Simulation summary

rhombohedral CsRb3K4Br8 (cesium rubidium potassium bromide) [R-3m, rhombohedral] / r2SCAN+rVV10 / shortest K–Br bond length 3.24 angstrom / shortest Rb–Br bond length 3.43 angstrom / shortest Cs–Br bond length 3.50 angstrom
tetragonal Ti2PtSi2 (titanium platinum silicide) [P4/mbm, tetragonal] / r2SCAN meta-GGA / minimum Si–Si interatomic distance 2.31 angstrom / shortest Pt–Si bond length 2.42 angstrom / shortest Ti–Si bond length 2.60 angstrom
monoclinic NaCu2(SO4)2(OH)·H2O [Cm, monoclinic] / r2SCAN meta-GGA / shortest H–O bond length 0.98 angstrom / shortest S–O bond length 1.45 angstrom / shortest Cu–O bond length 1.93 angstrom / shortest Na–O bond length 2.58 angstrom
monoclinic Nd2CN2S2 [C2/m, monoclinic] / r2SCAN meta-GGA / shortest C–N bond length 1.23 angstrom / shortest Nd–N bond length 2.62 angstrom / shortest Nd–S bond length 2.83 angstrom
orthorhombic intermetallic VFe2Ni5 [Fmm2, orthorhombic] / r2SCAN meta-GGA / minimum Ni–Ni interatomic distance 2.45 angstrom / shortest Fe–Ni bond length 2.49 angstrom / shortest V–Ni bond length 2.49 angstrom
orthorhombic K2HAt [Pnma, orthorhombic] / r2SCAN+rVV10 / shortest K–H bond length 2.63 angstrom / shortest K–At bond length 3.56 angstrom
LiCeU2Se4 [P2/m] / r2SCAN meta-GGA / shortest Li–Se bond length 2.88 angstrom / shortest U–Se bond length 2.93 angstrom / shortest Ce–Se bond length 2.97 angstrom
β-ammonium carbamate (NH4CH2O2N) / r2SCAN+rVV10 / shortest H–N bond length 1.01 angstrom / shortest C–O bond length 1.27 angstrom
monoclinic C3H8BrNPd [P21/c, monoclinic] / r2SCAN+rVV10 / shortest N–H bond length 1.02 angstrom / shortest H–C bond length 1.08 angstrom / shortest Pd–C bond length 2.10 angstrom / shortest Pd–Br bond length 2.52 angstrom
YIn2GeTe4 [P2/m] / r2SCAN+rVV10 / shortest Ge–Te bond length 3.04 angstrom / shortest Y–Te bond length 3.05 angstrom / shortest In–Te bond length 3.18 angstrom
LaV6Sn6 [P6/mmm] / r2SCAN meta-GGA / shortest V–Sn bond length 2.83 angstrom / minimum Sn–Sn interatomic distance 2.94 angstrom / shortest La–Sn bond length 3.17 angstrom
orthorhombic TaRu3P2 (tantalum ruthenium phosphide) [Pmc21, orthorhombic] / r2SCAN meta-GGA / shortest Ru–P bond length 2.24 angstrom / shortest Ta–P bond length 2.53 angstrom
LiBa2Pd4Bi3 [P-4m2] / r2SCAN+rVV10 / shortest Li–Pd bond length 2.73 angstrom / shortest Pd–Bi bond length 2.73 angstrom / shortest Ba–Pd bond length 3.61 angstrom
triclinic Rb2CuPu3O12 (rubidium copper plutonium oxide) [P-1, triclinic] / r2SCAN meta-GGA / shortest Pu–O bond length 1.81 angstrom / shortest Cu–O bond length 1.91 angstrom / shortest Rb–O bond length 3.00 angstrom
trigonal intermetallic La9Co2In3 [P-3m1, trigonal] / r2SCAN meta-GGA / shortest La–Co bond length 2.62 angstrom / shortest La–In bond length 3.69 angstrom
monoclinic Cs2NpSnS4 (cesium neptunium tin sulfide) [P2/m, monoclinic] / r2SCAN+rVV10 / shortest Np–S bond length 2.67 angstrom / shortest Sn–S bond length 2.89 angstrom / shortest Cs–S bond length 3.41 angstrom
hexagonal intermetallic ZrCu2Zn9 [P6/mmm, hexagonal] / r2SCAN meta-GGA / shortest Cu–Zn bond length 2.42 angstrom / minimum Zr–Zr interatomic distance 2.82 angstrom
hexagonal Zn2Cr3O8 (zinc chromium oxide) [P63mc, hexagonal] / r2SCAN+U / shortest Cr–O bond length 1.85 angstrom / shortest Zn–O bond length 1.94 angstrom
monoclinic C10H16N6NiO6 [P21/c, monoclinic] / r2SCAN+rVV10 / shortest O–H bond length 0.99 angstrom / shortest N–H bond length 1.02 angstrom / shortest C–H bond length 1.08 angstrom / shortest C–N bond length 1.16 angstrom / shortest O–N bond length 1.27 angstrom / shortest C–O bond length 1.32 angstrom
monoclinic MnHCl4 [C2/c, monoclinic] / r2SCAN+U+rVV10 / shortest H–Cl bond length 1.55 angstrom / shortest Mn–Cl bond length 2.26 angstrom
tetragonal intermetallic NiPtAu [I4mm, tetragonal] / r2SCAN meta-GGA / shortest Ni–Pt bond length 2.57 angstrom / shortest Ni–Au bond length 2.69 angstrom
tetragonal Pd6SnAs (palladium tin arsenide) [P4/mmm, tetragonal] / r2SCAN meta-GGA / shortest Pd–As bond length 2.77 angstrom / minimum Pd–Pd interatomic distance 2.77 angstrom / shortest Pd–Sn bond length 2.81 angstrom
cubic intermetallic PdBe4Al [F-43m, cubic] / r2SCAN meta-GGA / minimum Be–Be interatomic distance 2.18 angstrom / shortest Pd–Be bond length 2.56 angstrom / shortest Be–Al bond length 2.57 angstrom
monoclinic LaTiP2O8 [C2, monoclinic] / r2SCAN+U / shortest P–O bond length 1.52 angstrom / shortest Ti–O bond length 1.93 angstrom / shortest La–O bond length 2.48 angstrom
monoclinic Na3CeTi2Se6 (sodium cerium titanium selenide) [C2/m, monoclinic] / r2SCAN meta-GGA / shortest Ti–Se bond length 2.63 angstrom / shortest Na–Se bond length 2.86 angstrom / shortest Ce–Se bond length 2.91 angstrom
orthorhombic intermetallic Nb4MoRh5 [Pmmm, orthorhombic] / r2SCAN meta-GGA / minimum Rh–Rh interatomic distance 2.72 angstrom / shortest Nb–Mo bond length 2.74 angstrom / shortest Nb–Rh bond length 2.76 angstrom
La5Ge2Te [I4/mcm] / r2SCAN meta-GGA / shortest La–Ge bond length 3.06 angstrom / shortest La–Te bond length 3.53 angstrom
monoclinic Ta2RhSe6 (tantalum rhodium selenide) [C2/m, monoclinic] / r2SCAN+rVV10 / shortest Ta–Se bond length 2.46 angstrom / shortest Rh–Se bond length 2.54 angstrom
orthorhombic Bi24V2O41 (bismuth vanadium oxide) [P222, orthorhombic] / r2SCAN meta-GGA / shortest V–O bond length 1.72 angstrom / shortest Bi–O bond length 2.08 angstrom
rhombohedral Tb7RuI12 (terbium ruthenium iodide) [R-3, rhombohedral] / r2SCAN+rVV10 / shortest Tb–Ru bond length 2.67 angstrom / shortest Tb–I bond length 3.04 angstrom
Sc4Ag2ZnIn [R-3m] / r2SCAN meta-GGA / shortest Sc–Zn bond length 2.86 angstrom / shortest Sc–Ag bond length 2.91 angstrom / shortest Sc–In bond length 3.02 angstrom
monoclinic Sc6Ge2PSe3 [C2/m, monoclinic] / r2SCAN meta-GGA / shortest Sc–P bond length 2.65 angstrom / shortest Sc–Ge bond length 2.66 angstrom / shortest Sc–Se bond length 2.77 angstrom